Calculated properties

Bi1 C2 Ge1 Sc4 (space group #187), phosphorus substituting for carbon (PC), site fraction 1/8 by r²SCAN (remark: doubtful: the cells may differ in a second way, such as a distortion that only some of them made, so their differences needn't come from the stated change) => DOS within ~0.4 eV of EF 0.297 states/eV per atom
D0c Pt3Al by r²SCAN => DOS within ~0.4 eV of EF 0.479 states/eV per atom
Cr1 Mn1 V2 (space group #123), antimony substituting for chromium (Sb(Cr)), site fraction 1/8 by PBEsol => DOS within ~0.4 eV of EF 0.682 states/eV per atom
Ga2 Ir3 La3 (space group #11), neutral antisite gallium on the iridium sublattice (GaIr) (8-fold site), simulation box of 32 atoms by HSE06 => DOS within ~0.4 eV of EF 0.500 states/eV per atom